K2Ba3SrCa2 (R3m) | DFT-LDA (remark: doubtful: it includes the strain energy of another functional's geometry) | energy of mixing from K2Ba3Sr3 and K2Ba3Ca3 in the R3m structure -4.153 meV/atom